Computed values

According to HLE17, a freestanding sheet of ZrSn₃S₇Se in No. 6 (2-layer slab) has an electron affinity of 7.07 eV.
According to DFT-HSE06, a (100)-oriented surface of lithium radium tin selenide (Li₂RaSnSe₄) in No. 121 (thickness t = 10.7 Å) has an electron affinity of 3.62 eV.
At the DFT-HSE06 level, the (010) surface of CdHg4SeTe4 in Imm2 (9.1 Å film) shows an electron affinity of 4.17 eV.
According to DFT (LDA), Cd₃O₂Cl₂ (001) in No. 14 (thickness t = 8.9 Å) has an electron affinity of 4.78 eV.
At the DFT (LDA) level, RbKBrI (110) in No. 123 (thickness t = 3.5 Å) shows an electron affinity of 1.92 eV.
At the DFT-HSE06 level, a (101̄0)-oriented surface of sodium iridium sulfide (NaIrS₂) in No. 164 (thickness t = 9.4 Å) shows an electron affinity of 4.19 eV.
According to r2SCAN+D4, the (010) surface of Mg3S2Se in Immm (5.3 Å film) has an electron affinity of 2.36 eV.
At the PBE0@PBE level, a freestanding sheet of SnSSe in No. 186 (3-layer slab) (remark: doubtful) shows an electron affinity of 5.41 eV.
According to DFT-r2SCAN, Ga₂NP (010) in No. 8 (thickness t = 5.3 Å) has an electron affinity of 4.19 eV.
At the DFT-r2SCAN level, the (100) surface of ZnIn2SnSb4 in I-42m (12.8 Å film) shows an electron affinity of 4.52 eV.
At the optB88-vdW level, CsSnFBr₂ (010) in No. 11 (thickness t = 8.7 Å) (remark: doubtful: the cells may differ in a second way, such as a distortion that only some of them made, so their differences needn't come from the stated change) shows an electron affinity of 2.35 eV.
According to DFT-HSE06, a neutral selenium vacancy (site 2 of 3) in a sheet of HfSnSSe₃ (24-atom host supercell) has an electron affinity of 4.81 eV.
According to HISS, Ga₂Al₂NP₃ (010) in No. 8 (thickness t = 7.3 Å) has an electron affinity of 3.65 eV.
According to PBEsol+D3(BJ), the (001) surface of AgBS2 in C2/c (11.6 Å film) has an electron affinity of 4.08 eV.
According to DFT-HSE06, a (112̄0)-oriented surface of lanthanum palladium arsenide (LaPdAs) in No. 194 (thickness t = 4.4 Å) (remark: doubtful: this k-mesh is coarse for a metal) has an electron affinity of 3.06 eV.
At the HSEsol level, LiPoO₂Br (001) in No. 11 (thickness t = 14.4 Å) shows an electron affinity of 3.77 eV.
According to DFT-r2SCAN, PtPdTe₂Se₂ (010) in No. 14 (thickness t = 6.5 Å) has an electron affinity of 5.14 eV.
According to r2SCAN+D3(BJ), a (100)-oriented surface of gallium aluminum nitride (GaAl₂N₃) in No. 12 (thickness t = 12.3 Å) has an electron affinity of 2.29 eV.
At the MS-PBEl level, a (001)-oriented surface of potassium aluminum sulfide (KAlS₂) in No. 15 (thickness t = 10.1 Å) shows an electron affinity of 1.88 eV.
At the WC level, In₃PAs₂ (100) in No. 44 (thickness t = 4.3 Å) shows an electron affinity of 3.46 eV.
At the HISS level, a (101)-oriented surface of silver tetrabromomercurate(II) in No. 121 (thickness t = 10.7 Å) shows an electron affinity of 4.64 eV.
According to r2SCAN+D3(BJ), a freestanding sheet of Hf₂PtSe₄Te₂ in No. 8 (1 monolayer) (remark: doubtful) has an electron affinity of 4.63 eV.
According to DFT-HSE06, a thin film exposing the (010) face of strontium yttrium gold selenide (SrYAuSe₃) (thickness: approx. 8 Å, indexing: ordered cell) has an electron affinity of 3.42 eV.
According to DFT-HSE06, dibarium silicide (010) in No. 62 (thickness t = 7.9 Å) (remark: doubtful) has an electron affinity of 2.05 eV.
According to r2SCAN+D3(BJ), a (001)-oriented surface of calcium cadmium oxide (Ca₂CdO₃) in No. 71 (thickness t = 10.0 Å) has an electron affinity of 1.60 eV.
At the DFT-HSE06 level, the (11-20) surface of RbLi2InCl6 in R-3 (9.6 Å film) shows an electron affinity of 3.54 eV.
At the HISS level, the (11-20) surface of RbTlI2 in R3m (7.4 Å film) shows an electron affinity of 2.09 eV.
At the HSE12 level, the (100) surface of BaGaAlTe4 in P4/nbm (4.2 Å film) shows an electron affinity of 3.01 eV.
At the DFT (LDA) level, IrPTe (001) in No. 61 (thickness t = 18.3 Å) shows an electron affinity of 4.45 eV.
According to HISS, In₃Al₂P₄As (010) in No. 44 (thickness t = 4.1 Å) has an electron affinity of 3.45 eV.
According to BLYP, Se substituting for Cl in a sheet of InAlCl6 (1 in 24) (remark: doubtful) has an electron affinity of 6.24 eV.
At the HISS level, a (111)-oriented surface of K2PtCl6-type potassium hexachlorotitanate(IV) (thickness t = 16.9 Å) shows an electron affinity of 4.08 eV.